| crystal | system | functional | remark | O 1s ΔBE due to the defect (initial state, single atom, r = 0.0 Å from the defect centre) [eV] | Hf 4f ΔBE due to the defect (initial state, single atom, r = 2.1 Å from the defect centre) [eV] | Hf 4f ΔBE due to the defect (initial state, single atom, r = 2.2 Å from the defect centre) [eV] | Hf 4f ΔBE due to the defect (initial state, single atom, r = 2.3 Å from the defect centre) [eV] | O 1s ΔBE due to the defect (initial state, single atom, r = 2.7 Å from the defect centre) [eV] | O 1s ΔBE due to the defect (initial state, single atom, r = 2.8 Å from the defect centre) [eV] |
|---|---|---|---|---|---|---|---|---|---|
| amorphous HfO$_{2}$/monolayer MoS$_{2}$ stack | O dangling bond (backed by three Hf) (charge 0; spin moment 1 μB; 2.0 Å into the amorphous HfO2 from the interface; nearest its centre are O at 0.0 Å, Hf at 2.1 Å and Hf at 2.2 Å) in a stack | PBEsol on HSE06+D3(BJ) geometries | atoms' shifts narrowly missed their lab check; one small model of the interface; the carrier is trapped on other atoms nearby | -1.32 | 0.06 | 0.12 | -0.03 | 0.17 | -0.04 |